DFT results

Q: What does rev-vdW-DF2//r²SCAN+rVV10 give for the reaction Mo(NtBu)2(NMe2)2 → Mo(NtBu)2(NMe2)* + NMe2* (Mo(NtBu)2(NMe2)2 = bis(tert-butylimido)bis(dimethylamido)molybdenum) at a full inhibitor layer of trimethoxy(propyl)silane (bound by Si(nPr)(OMe)3 → SiC5H13O2* + CH2O* + ½ H2; 2.0 per nm²), less one molecule per cell, on clean Mo(110) (1.54 nm² of surface per supercell) (remark: not checked against measurements; from a constrained structure, not a true saddle; the inhibitors move aside, over an unknown barrier; the top may be a constrained point on the way into the layer)?
A: The ΔETS (vs. separated reactants) is 1.26 eV and the inhibitor-induced shift in transition-state energy (inhibited minus uninhibited surface, each at its best site) is 5.27 eV.

Task: estimate the rev-vdW-DF2//r²SCAN+rVV10 result for the reaction HfCp(OMe)3 → Hf(C5H5)(OMe)2* + OMe* (HfCp(OMe)3 = (cyclopentadienyl)trimethoxohafnium) at a full inhibitor layer of (dimethylamino)trimethylsilane (bound by SiMe3(NMe2) → SiC5H14N* + ½ H2; 1.9 per nm²) on clean Ru(0001) (1.57 nm² of surface per supercell) (remark: not checked against measurements; from a constrained structure, not a true saddle; the inhibitors move aside, over an unknown barrier).
Answer: ΔETS (vs. separated reactants) 0.07 eV and inhibitor-induced shift in transition-state energy (inhibited minus uninhibited surface, each at its best site) 1.93 eV

Q: What does optB88-vdW//r²SCAN+rVV10 give for the reaction O-H* + HfCpCl3 → O-Hf(C5H5)Cl2* + HCl (HfCpCl3 = trichloro(cyclopentadienyl)hafnium) on beta-Si3N4 (0001) with 6.0 OH and 6.0 NH groups per nm² (1.50 nm² of surface per supercell) (remark: r2SCAN+rVV10 missed its lab check on barriers; the slab has a lower form)?
A: The ΔETS (vs. separated reactants) is -0.19 eV.

Task: estimate the optB88-vdW//r²SCAN+rVV10 result for the reaction O-H* + MoO2Cl2 → O-MoO2Cl* + HCl at a full inhibitor layer of (diethylamino)trimethylsilane (bound by SiMe3(NEt2) + H* → SiC3H9* + C4H11N; 2.7 per nm²) on a-Al2O3 with a surface OH coverage of 7.2 per nm² (1.11 nm² of surface per supercell) (remark: not checked against measurements; one patch of a glass that a learned potential made; the slab has a lower form).
Answer: ΔETS (vs. separated reactants) 0.10 eV, activation barrier from the adsorbed state 0.74 eV, ΔE, separated reactants → adsorbed products -0.47 eV and ΔE, separated reactants → separated products -0.25 eV